crystal & symmetry & system & theory & remark & result \\
\hline
a free-standing (001) film of 8 cation layers cut from monoclinic (P21/c) Hf0.5Zr0.5O2 & - & Hf and Zr in alternate planes, bare & r²SCAN+rVV10 & not checked against measurements & average bond length d$_{avg}$ in cation layer 1 counted from the side where the vacuum level is higher 2.062 Å; average bond length d$_{avg}$ in cation layer 2 counted from the side where the vacuum level is higher 2.125 Å; average bond length d$_{avg}$ in cation layer 3 counted from the side where the vacuum level is higher 2.131 Å; average bond length d$_{avg}$ in cation layer 4 counted from the side where the vacuum level is higher 2.132 Å; average bond length d$_{avg}$ in cation layer 5 counted from the side where the vacuum level is higher 2.132 Å; average bond length d$_{avg}$ in cation layer 6 counted from the side where the vacuum level is higher 2.130 Å \\
YAG (yttrium aluminum garnet) & Ia$\bar{3}$d & sulfur on the oxygen site (S$_{\mathrm{O}}$) & DFT-HSE06 & a further charge may be stable & max. stable charge state q 6 e; q$_{min}$ (lowest stable charge state) 0.00 e \\
gas-phase DEA reaction e⁻ + CrH → Cr + H⁻ & - & - & B2GP-PLYP-D3(BJ)//ωB97X-D3(BJ) & not checked against measurements & thermodynamic energy threshold E$_{thr}$ at 0 K 1.62 eV \\
gaseous PCl2 & - & name: phosphorus dichloride & r²SCAN-D4//ωB97X-D3(BJ) & not checked against measurements & VIE 8.80 eV; adiabatic IE 8.69 eV; VEA 1.17 eV; adiabatic electron affinity EA_ad 1.42 eV; vertical detachment energy of the anion 1.57 eV \\
silanol-terminated SiO$_2$ (α-cristobalite, (101) face) with 4.9 single ≡Si–OH sites per nm² & - & Al atom (bonded to 3 H and N, and to O of the surface) of intact adsorbed AlH3(NEtMe2), 0.61 nm⁻² coverage & HSE06 ΔSCF on r²SCAN+rVV10 geometries & its lab check passed, but had no case like this; its calibration, in a metal, may not carry over & Al 2p3/2 binding energy (referenced to the vacuum level of the adsorbate-free surface, calibrated to one measured line) 78.50 eV \\
a-In–Ga–Zn–O with cation ratio In:Ga:Zn = 4:2:3 & - & O atom (bonded to 2 In and 1 Zn at 1.92 to 2.16 Å), no defects, quench #6 & r²SCAN with semicore states & such values missed their lab check; a learned potential made the glass & ¹⁷O QCC (C_Q) 5.03 MHz \\
Si$_{27}$C$_{18}$O$_{45}$H$_{54}$ supercell representing low-k OSG (SiCOH) with 2 terminal methyls per 3 Si & - & reaction Si-CH3 + HBr → Si-Br + CH4 of one molecule with one Si-CH3 bond, lowest value found among bonds of this type & PBE0-D3(BJ) on r²SCAN+rVV10 geometries & barely checked against measurements; the glass is a bond-switching model; probably about 0.2 eV too low, to judge by coupled cluster on molecules & saddle-point energy (isolated molecule + pristine glass taken as zero) 1.23 eV \\
iridium monosilicide & Pnma & carbon diffusing interstitially & RPBE on rescaled r²SCAN geometries & not checked against measurements & classical energy barrier to three-dimensional migration (no ZPE) 1.47 eV; migration energy E$_m$ for three-dimensional diffusion including r2SCAN ZPE 1.44 eV \\
polar orthorhombic Hf$_{0.5}$Zr$_{0.5}$O$_2$ (space group 29) with cation-site Dy at 6.25% and compensating O vacancies on 1.56% of the O sublattice & - & zero stress, single Hf$_{15}$Zr$_{15}$Dy$_2$O$_{63}$ SQS, homogeneous polarization switching via Pbcm, O ions crossing the cation planes & r²SCAN+rVV10 & - & average anion displacement relative to the cations 0.703 Å; path-averaged effective charge of an anion -2.02 e \\
seventh transition state in the aqueous cleavage of the Si-N bond of Si(NH2)3-NHSi(OH)3 (a cluster model of silicon nitride) by HF with H3O⁺ & - & 3 further explicit waters, etchant at 1 mol/L, its parts already together, associative path; at this point: H transfer & ωB97M-V/SMD//B3LYP-D4 & - & Si-N Wiberg bond order (bond to the leaving group) 0.46; IAO partial charge of the central Si 1.78 e; charge of the departing N atom in the intrinsic atomic orbital basis -0.95 e \\
gaseous YBr2 & - & name: yttrium dibromide & ωB97M-V//ωB97X-D3(BJ) & - & E(cation, optimized) − E(cation, neutral geometry) -0.10 eV; ΔE$_{relax}$ (anion, neutral geometry → anion geometry) -0.20 eV \\
gas-phase ligand-exchange intermediate (reactants NbF$_5$ + AlI$_3$, products NbF$_4$I + AlFI$_2$) & - & singlet spin state, old bonds retained alongside the new & ωB97M-V//ωB97X-D3(BJ) & not checked against measurements & H − H(separated reactants) at 298 K -103.5 kJ mol⁻¹ \\
an uncharged 180° domain wall in a CuInP2S6-type monolayer of CuInP2S6 & - & at -2% biaxial strain, started between two rows of mobile ions, two walls per 2 cells & r²SCAN+rVV10 & not checked against measurements; the wall may be at a saddle, and functionals differ widely & DW energy E$_{DW}$ (negative if the striped state is preferred) -4.10 meV/Å; maximum polar displacement between domain walls normalized to the single-domain value 1.01 \\
the reaction CFO* → CO* + F* on Co(0001) & - & - & r²SCAN+rVV10//rev-vdW-DF2 & not checked against measurements & reaction energy with each species adsorbed separately -1.52 eV \\
octafluorocyclobutane adsorbed on bare Ti(0001) & - & undissociated, 0.84 molecules/nm² & vdW-DF2 & the same calculation in r2SCAN+rVV10 missed its lab check; at best metastable, as a reacted form is lower in r2SCAN+rVV10 & binding energy to the surface (negative if bound) -0.28 eV \\
2H-molybdenum(IV) sulfide & P6$_3$/mmc & interstitial ruthenium (Ru$_{\mathrm{i}}$) & r²SCAN+rVV10 with HSE06 band edges & a lower state may be missing; a charge may not be stable; a further charge may be stable & q$_{min}$ (lowest stable charge state) -2 e \\
reaction [RuCl2(CO)3]2(g) → 2 Ru(s) + 3 C(s) + 3 CO2(g) + 2 Cl2(g) & - & - & optB88-vdW//rev-vdW-DF2 & this method missed its lab check, putting depositions too far uphill & electronic reaction energy ΔE$_r$ 2.59 eV; reaction free energy at 200 °C with each gas at 1 bar 0.33 eV; reaction free energy at 300 °C with each gas at 1 bar -0.11 eV; reaction free energy at 400 °C with each gas at 1 bar -0.54 eV \\
first transition state in the aqueous oxidation of the Si-Si bond of Si(OH)-Si across the dimer of a nine-atom cage cut from Si(100) and capped with H (a cluster model of silicon) by H2O2 & - & 3 further explicit waters, etchant at 1 mol/L, multistep oxidation; at this point: Si-O forms and H transfer & ωB97M-V/SMD//B3LYP-D4 & - & Wiberg bond index (WBI) for the Si-Si bond to the departing group 0.90; IAO partial charge of the central Si 0.68 e; charge of the departing Si atom in the intrinsic atomic orbital basis -0.01 e; WBI(Si–O, forming) 0.32 \\
CaHgSn & P6$_3$mc & r2SCAN-relaxed structure & r²SCAN with spin–orbit coupling + Boltzmann transport with a constant relaxation time & the same calculation in r2SCAN missed its lab check on Hall coefficients for a constant mean free path; a component's sign depends on the scattering that is assumed; so anisotropic that a polycrystal's value can lie far from the mean & ordinary Hall coefficient R$_0$ at 295 K in a weak field parallel to a (negative for electron-like carriers) 12.7 ×10⁻¹⁰ m³/C; ordinary weak-field Hall coefficient at 295 K with the field along the c axis (negative for electron-like carriers) -51.3 ×10⁻¹⁰ m³/C; direction-averaged ordinary low-field Hall coefficient R$_H$ at 295 K (negative for electrons) -8.62 ×10⁻¹⁰ m³/C \\
the hcp Ru(0001) / L12 Al3Lu(111) junction & - & listed from the bottom up, matched at 13:3 surface cells, strained by up to 2.3%, each crystal's close-packed rows turned from the last one's by 16° & r²SCAN + Landauer transport & this method missed its lab check on sharp joins of pure metals; an idealized interface & RA 1.59 fΩ m²; electron reflection coefficient R (mean), bottom Ru side incidence 78.6 %; R̄ (incident from the upper Al$_3$Lu) 34.7 %; area-normalized Landauer conductance 0.3556 ×10¹⁵ S/m² \\
diffusion of the Al vacancy along the metastable form of the coincidence interface of NiAl(110) with N-terminated wurtzite AlN(000-1) & - & periodic interface cell with 8:11 surface cells, 12.4° between the lattices, AlN strain 3.7% × -2.7% & DFT-PBEsol & the same calculation in r2SCAN missed its lab check; an idealized interface; the clean interface may be only metastable & barrier height for diffusive migration along [001] 2.71 eV; barrier height for diffusive migration along [1$\bar{1}$0] 2.44 eV; lowest-direction migration energy relative to bulk 0.54 eV; migration barrier in the easiest direction minus the bulk's, plus the segregation energy -0.80 eV \\
Ir(111)-(2×2)-O (θ = 1/4, fcc sites) & - & C atom (bonded to 3 H and Si; C-Si 1.86 Å; one of 5 alike) of intact adsorbed SiMe3(NHSiMe3), 0.98 nm⁻² coverage & r²SCAN+rVV10 & - & shortest C-H bond distance 1.09 Å; longest C–H bond 1.10 Å; height relative to the topmost heavy atom of the surface before adsorption 2.9 Å \\
amorphous InGaZnO$_4$ generated with a cooling rate of 270 K/ps & - & O atom (bonded to 1 Ga and 3 Zn; 2.94 Å from the defect) at interstitial H (charge +1; as a hydroxyl; nearest metals Zn at 2.4 Å, Zn at 2.5 Å, Ga at 2.6 Å, In at 2.8 Å and Zn at 2.8 Å) & DFT-r2SCAN & such values missed their lab check; a learned potential made the glass; includes a lasting rearrangement of the glass & ¹⁷O QCC (C_Q) -3.47 MHz; η (EFG) 0.13 \\
hydrogenated amorphous SiCN with 39 atomic percent hydrogen (simulated as Si$_{36}$N$_{22}$C$_{28}$H$_{54}$) & - & reaction Si-N + H2 → Si-H + H-N of one molecule with one Si-N bond, one representative scissile bond of 1.78 Å making angles of 120° and 125° at N, first shells: 3 N and 1 C around the attacked Si, 3 Si around the leaving N & PBE0-D3(BJ) on r²SCAN+rVV10 geometries & barely checked against measurements; the glass is a bond-switching model; other bonds change too; probably about 0.2 eV too low, to judge by coupled cluster on molecules; the highest of 3 saddles; a higher saddle may lie on the way & saddle-point energy (isolated molecule + pristine glass taken as zero) 2.13 eV; barrier to reaction from the molecule's energetically most favourable state beside the bond 2.23 eV \\
elemental silicon & Fd$\bar{3}$m & ordered alloy with C substituting for 1 of 32 Si atoms, cell formula Si$_{31}$C, SG I$\bar{4}$3m, charge 0, tensile axis [111], other σ$_{ij}$ = 0 & DFT-r2SCAN & - & transverse strain perpendicular to the loading direction and to [1$\bar{1}$0] at 1% tensile strain -0.2 %; transverse strain perpendicular to the loading direction and to [1$\bar{1}$0] at 2.5% tensile strain -0.4 %; transverse strain perpendicular to the loading direction and to [1$\bar{1}$0] at 5% tensile strain -0.7 %; transverse strain perpendicular to the loading direction and to [1$\bar{1}$0] at 7.5% tensile strain -1.0 %; transverse strain perpendicular to the loading direction and to [1$\bar{1}$0] at 10% tensile strain -1.2 %; transverse strain perpendicular to the loading direction and to [1$\bar{1}$0] at 12.5% tensile strain -1.4 % \\
bare Cu(111) surface & - & MoCl5 adsorbed on a full inhibitor layer of 3-hexyne (bound by hexyne → C6H9* + ½ H2; 2.7 per nm²), 1.48 nm² slab cell, gas phase at 10 Pa & transition-state theory on optB88-vdW//r²SCAN+rVV10 & not checked against measurements; with estimated vibrations & log10 θ$_{mol}$,eq (fractional, non-reactive) at 400 °C -0.7 \\
bare W(110) & - & C atom (in C6H5S; bonded to H and 2 C, and to W of the surface; C-C 1.44 to 1.47 Å, C-surface W 2.20 Å; one of 2 alike) of reacted PhSH (split into C6H5S (on W) and H (on W)), coverage 0.88 per nm² & PBEsol ΔSCF on r²SCAN+rVV10 geometries & not checked against measurements; other products may be lower & core-level C 1s binding-energy shift (relative to C bonded to H and 2 C in gaseous PhSH, 1.39 and 1.39 Å from its heavy neighbours, after adding the adsorbate-free surface's work function) -1.44 eV \\
reaction SiHF$_2$* → SiF$_2$* + H* on Ru/Si-terminated CsCl-type RuSi(110) & - & - & optB88-vdW//rev-vdW-DF2 & not checked against measurements & reaction energy with each species adsorbed separately 0.17 eV \\
TiF$_2$* → TiF* + F* on the Si-terminated C54-TiSi$_2$(111) surface & - & - & rev-vdW-DF2 & this method puts whole depositions too far uphill & reaction energy with each species adsorbed separately 0.03 eV \\
amorphous ternary oxide containing indium and zinc in a mole ratio of 1 to 1 & - & In atom (bonded to 6 O; 2.66 Å from the defect) at interstitial H (charge -1; as a hydroxyl; nearest metals Zn at 2.0 Å, In at 2.4 Å, In at 2.7 Å, In at 2.7 Å and In at 3.0 Å) & LAK on r²SCAN geometries & such values missed their lab check, which had only other elements; a learned potential made the glass; metals trap two of the electrons, and in HSE06 such forms are almost never as stable as charge +1 & ¹¹⁵In quadrupolar coupling constant C_Q -185 MHz \\
monoclinic (P21/c) ZrO2 with Sr on 3.12% of the cation sites and Ta on 6.25% of the cation sites & - & stress-free, one quasi-random Zr29Ta2SrO64 cell & DFT-HSE06 & not checked against measurements & one third of the trace of the optical dielectric tensor 4.52 \\
the gas-phase reaction Ir(hfac)(chd) → Ir(hfac) + chd & - & chd: 1,3-cyclohexadiene, hfac: hexafluoroacetylacetonato & a collision-limit estimate on ωB97M-V//PBE0-D3(BJ) & not checked against measurements & log10 of the upper limit to the high-pressure-limit rate constant (s⁻¹) at 200 °C -25.0; log10 of the upper limit to the high-pressure-limit rate constant (s⁻¹) at 300 °C -17.1; log10 of the upper limit to the high-pressure-limit rate constant (s⁻¹) at 400 °C -11.5 \\